{"formula": "ordered CdTe0.875Se0.125", "sg": "F-43m, No. 216", "xc": "r2SCAN", "Frohlich mass (hole) [m_e]": 0.55, "Frohlich mass (electron) [m_e]": 0.096}
{"formula": "InGaO3", "sg": "R-3, No. 148", "xc": "r2SCAN", "Frohlich mass (hole) [m_e]": 3.5, "Frohlich mass (electron) [m_e]": 0.22}
{"formula": "2H delafossite YCuO2", "xc": "r2SCAN", "Frohlich mass (hole) [m_e]": 4.8, "Frohlich mass (electron) [m_e]": 0.85}
{"formula": "Mg3BN3", "sg": "P4/mmm, No. 123", "xc": "r2SCAN", "remark": "By 300 K the gap moves by over half of itself, which is too much for a theory of second order", "Frohlich mass (hole) [m_e]": 2.4, "Frohlich mass (electron) [m_e]": 0.32}
{"formula": "tetragonal PrVO4", "sg": "I41/amd, No. 141", "xc": "r2SCAN", "Frohlich mass (hole) [m_e]": 6.3, "Frohlich mass (electron) [m_e]": 1.1}
{"formula": "Mg6SeS5", "sg": "C2/m, No. 12", "xc": "r2SCAN", "Frohlich mass (hole) [m_e]": 1.2, "Frohlich mass (electron) [m_e]": 0.35}
{"formula": "monoclinic CoAs2", "xc": "r2SCAN", "remark": "By 300 K the gap moves by over half of itself, which is too much for a theory of second order", "Frohlich mass (hole) [m_e]": 0.49, "Frohlich mass (electron) [m_e]": 1.1}
{"formula": "zincblende MgSe", "xc": "r2SCAN", "Frohlich mass (hole) [m_e]": 1.5, "Frohlich mass (electron) [m_e]": 0.22}
{"formula": "wurtzite ZnSe", "sg": "P63mc", "xc": "r2SCAN", "Frohlich mass (hole) [m_e]": 0.72, "Frohlich mass (electron) [m_e]": 0.13}
{"formula": "ordered ZnSe0.75S0.25", "sg": "P-43m, No. 215", "xc": "r2SCAN", "Frohlich mass (hole) [m_e]": 0.67, "Frohlich mass (electron) [m_e]": 0.14}
{"formula": "sulvanite Cu3NbTe4", "xc": "r2SCAN", "Frohlich mass (hole) [m_e]": 0.48, "Frohlich mass (electron) [m_e]": 1.0}
{"formula": "Föppl-structure Li2O2", "xc": "r2SCAN", "Frohlich mass (hole) [m_e]": 5.3, "Frohlich mass (electron) [m_e]": 1.1}
{"formula": "CoSbS", "sg": "Pbca", "xc": "r2SCAN", "Frohlich mass (hole) [m_e]": 0.51, "Frohlich mass (electron) [m_e]": 0.59}
{"formula": "ZnAl2Te2Se2", "sg": "C2, No. 5", "xc": "r2SCAN", "Frohlich mass (hole) [m_e]": 0.69, "Frohlich mass (electron) [m_e]": 0.24}
{"formula": "AgIn5Te4Se4", "sg": "P-42m, No. 111", "xc": "r2SCAN", "remark": "By 300 K the gap moves by over half of itself, which is too much for a theory of second order", "Frohlich mass (hole) [m_e]": 1.3, "Frohlich mass (electron) [m_e]": 0.11}
{"formula": "CaGeO3 wollastonite", "xc": "r2SCAN", "Frohlich mass (hole) [m_e]": 9.0, "Frohlich mass (electron) [m_e]": 0.46}
{"formula": "ordered In0.5Al0.5N", "sg": "Pna21, No. 33", "xc": "r2SCAN", "Frohlich mass (hole) [m_e]": 1.8, "Frohlich mass (electron) [m_e]": 0.22}
{"formula": "ordered Mg0.5Cd0.5Se", "sg": "R3m, No. 160", "xc": "r2SCAN", "Frohlich mass (hole) [m_e]": 0.80, "Frohlich mass (electron) [m_e]": 0.16}
{"formula": "chalcopyrite CuAlSe2", "xc": "r2SCAN", "Frohlich mass (hole) [m_e]": 0.76, "Frohlich mass (electron) [m_e]": 0.16}
{"formula": "PbSbO2I", "sg": "Cmcm", "xc": "r2SCAN", "Frohlich mass (hole) [m_e]": 1.1, "Frohlich mass (electron) [m_e]": 0.37}
{"formula": "Ag3AuSe2", "sg": "I4132, No. 214", "xc": "r2SCAN", "Frohlich mass (hole) [m_e]": 0.88, "Frohlich mass (electron) [m_e]": 0.17}
{"formula": "chalcopyrite CdGeP2", "sg": "I-42d, No. 122", "xc": "r2SCAN", "Frohlich mass (hole) [m_e]": 0.27, "Frohlich mass (electron) [m_e]": 0.10}
{"formula": "ordered Mg0.25Zn0.75O", "sg": "Pmn21, No. 31", "xc": "r2SCAN", "Frohlich mass (hole) [m_e]": 2.6, "Frohlich mass (electron) [m_e]": 0.26}
{"formula": "K2Ca(CO3)2", "sg": "R-3m, No. 166", "xc": "r2SCAN", "Frohlich mass (hole) [m_e]": 2.5, "Frohlich mass (electron) [m_e]": 0.92}